Simulation summary

| Formula | Symmetry | System | Method | Remark | Result |
|---|---|---|---|---|---|
| cubic rocksalt (B1) GaN with zinc and titanium substituting 4.17% and 4.17% of the cations, respectively | - | stress-free, Ga$_{44}$Zn$_{2}$Ti$_{2}$N$_{48}$ SQS supercell, one configuration | r2SCAN+rVV10 | - | average Bader charge per Ga atom 1.76 e; average Bader charge per Ti atom 2.11 e; average Bader charge per Zn atom 1.22 e; average Bader charge per N atom -1.75 e |
| gas-phase reaction FeI(CO)$_{2}$⁻ → FeI(CO)⁻ + CO | - | - | ωB97M-V//ωB97X-D3(BJ) | not checked against measurements; unsure, as CCSD(T) disagrees; spin-contaminated | dissociation energy (T = 0 K) 1.22 eV |
| B- and P-doped silica glass with B:P:Si = 3:2:14 (simulated as Si$_{28}$B$_{6}$P$_{4}$O$_{75}$) | - | reaction P-O + HF → P-F + H-O of one molecule with one P-O bond, single representative site, bond length 1.57 Å, bond angle 134° at the leaving O, nearest neighbors 4 O for the attacked P and 1 P and 1 Si for the leaving O | r2SCAN+rVV10 | the glass is a bond-switching model | ZPE correction to the energy of the unreacted molecule next to the bond (relative to the free gas and bare glass) 0.08 eV; ZPE correction to ΔE$_{rxn}$ (relative to the separated gas molecule and glass) 0.10 eV |
| Al-doped HfO$_{2}$/SiO$_{2}$ bilayer on the Si(001) substrate | - | O atom (bonded to 2 Si at 1.63 to 1.64 Å with an angle of 146°; at the Si/SiO2 interface at the channel's upper face) in a stack | HSE | one small model of the interface | ground-state intrinsic atomic orbital charge q$_{IAO}$ of O -0.90 e |
| wurtzite Al$_{0.67}$Sc$_{0.33}$N with substitutional Ti (4.17% of cations) and substitutional C (4.17% of anions) | - | 0 GPa, one Al$_{30}$Sc$_{16}$Ti$_{2}$C$_{2}$N$_{46}$ quasirandom supercell, spatially uniform +P to −P switching through P6_3/mmc | r2SCAN+rVV10 | - | average anion displacement relative to the cations 0.995 Å; effective charge per anion over the polarization reversal path -3.07 e |
| free pair of neutral nitrogen and aluminum atoms | - | lowest-energy state found, classical scattering from the repulsive branch, as a function of c.m. collision energy | scalar-relativistic LDA | not checked against measurements | σ$_{m}$ at 100 eV 1.81 Å²; σ$_{m}$ at 300 eV 0.911 Å²; σ$_{m}$ at 1000 eV 0.389 Å²; σ$_{m}$ at 3000 eV 0.145 Å² |
| α-cristobalite SiO2(101) with 4.9 Cl per nm² | - | etch step (*O)3SiCl + HF(g) + NH3(g) → (*O)3SiF + HCl(g) + NH3(g) (HF replacing Cl, with NH3 as the proton's relay), 1.63 nm² cell | transition-state theory on RPBE//r2SCAN+rVV10 | r2SCAN+rVV10 missed its lab check on barriers; the products lie above the transition state | log10 of the rate constant in s⁻¹ for passage from the adsorbed state through the TS at 25 °C 3.3 |
| bare W(110) slab | - | surface W atom (bonded to H and 10 W, and to S of the adsorbate; 0.1 Å above the adsorbate-free surface's top heavy atom) beside reacted PhSH (split into C6H5S (on W) and H (on W)), surface coverage 0.88 nm⁻² | RPBE ΔSCF on r2SCAN+rVV10 geometries | its lab check passed, but had no case like this; other products may be lower | W 4f7/2 binding energy (referenced to the Fermi level, calibrated to one measured line) 31.32 eV; E$_{B}$(W 4f7/2) − E$_{B}$(substrate W 4f7/2) -0.07 eV |
| tantalum nitride (TaN) | P$\bar{6}$m2, hexagonal | vacancy-assisted Si migration, substituting for N, as a complex with a vacant N site | r²SCAN | - | silicon Bader net charge in the minimum-energy state -0.75 e; magnetic moment of Si in the lowest-energy state 0.0 μB; relaxation volume in the lowest-energy state 12.0 Å³; closest Si-Ta contact in the lowest-energy structure 2.33 Å; closest Si-N contact in the lowest-energy structure 2.94 Å |
| F_O defect in a-In-Ga-Zn-O with a cation ratio of In:Ga:Zn = 1:2:1 | - | fourfold oxygen site, bonds of 1.95 and 1.98 Å to Ga, 2.03 Å to Zn and 2.16 Å to In before defect formation | HISS | a learned potential made the glass; not checked against measurements; one site in one model; includes a lasting rearrangement of the glass | V_O filling energy per ½F$_{2}$ (charge 0 vacant, +1 occupied, ε$_{F}$ at the CBM, negative if energy is released) -4.42 eV; V_O filling energy per ½F$_{2}$ (charge +2 vacant, +1 occupied, ε$_{F}$ at the CBM, negative if energy is released) -5.45 eV |
| Ga$_{2}$O$_{3}$ with an amorphous structure | - | O atom (bonded to 3 Ga at 1.83 to 1.95 Å), pristine structure from quench run 4 | r2SCAN with semicore states | such values missed their lab check; a learned potential made the glass | ¹⁷O QCC (C_Q) 6.90 MHz |
| scandium aluminum nitride (ScAl$_{7}$N$_{8}$) | Cm, monoclinic | Ge-on-Al substitution (Ge$_{Al}$), chemically ordered alloy, 2a site, 4 N neighbors, mean bond length 1.91 Å | r2SCAN with HSE06 band edges | a charge may not be stable; the host's gap may be too narrow; this method missed its lab check | double acceptor level (−/2−) above E$_{v}$ 5.34 eV; double acceptor level (−/2−) below E$_{c}$ 0.00 eV |